Calculated properties

Q: What does DFT-r2SCAN give for In2GaAs3 (I-4m2)?
A: The bulk elastic modulus is 61 GPa.

Q: What does DFT-r2SCAN give for MgAg₅Au₄ (P1̄)?
A: The bulk elastic modulus is 115 GPa.

Task: estimate the DFT-r2SCAN result for zinc blende BSb.
Answer: bulk elastic modulus 105 GPa

Task: estimate the DFT-r2SCAN result for Sm₅Pt₂Te₂ (Cmcm).
Answer: bulk elastic modulus 61 GPa

Task: estimate the DFT-r2SCAN result for NdHfSbO₆ (P312).
Answer: bulk elastic modulus 147 GPa

Q: What does DFT-r2SCAN give for Ti₂N (P4/nmm)?
A: The bulk elastic modulus is 202 GPa.

Q: What does DFT-r2SCAN give for Pb₂OSe (C2/c)?
A: The bulk elastic modulus is 32 GPa.

Task: estimate the DFT-r2SCAN result for Sc₄TiN₅ (C2/m).
Answer: bulk elastic modulus 228 GPa